Computed values

With r²SCAN, we obtain for the (001) surface of NiWO4 in P2/c (4.9 Å film) an ionization energy of 7.23 eV.
With revTPSS, we obtain for a 2D sheet of ordered InTe0.5Se0.5 in C2/m (2L) an ionization energy of 5.16 eV.